DFT results

When Mn2Fe2Ni [#107] (+1% [001] uniaxial strain, lateral dimensions fixed) is calculated with DFT (PBEsol) (remark: doubtful), the density of states within about 0.2 eV of the Fermi energy is 1.039 states/eV per atom, the DOS spin polarization near EF is 24.93 %, the largest atomic spin magnetic moment is 2.330 μ_B, the E(ε) − E(0) is 1.044 meV per atom and the axial stress under uniaxial loading (tensile positive) is 3.156 GPa.
When Ti2NbCu [#225] (using the Ti2NbPd cell parameters) is calculated with DFT (PBEsol), the density of states within about 0.2 eV of the Fermi energy is 0.949 states/eV per atom, the average Fermi velocity is 2.673 10⁵ m/s, the direction-averaged Drude plasma frequency is 3.729 eV and the orientation-averaged ρλ product is 10.56 10⁻¹⁶ Ω m².
When Ti2In2N [R-3m] is calculated with r2SCAN+D3(BJ)-ATM, the density of states within about 0.2 eV of the Fermi energy is 0.524 states/eV per atom.
When ScTiN2 [#166] is calculated with hybrid DFT (HSE06), the density of states within about 0.2 eV of the Fermi energy is 0.248 states/eV per atom and the average Fermi velocity is 7.190 10⁵ m/s.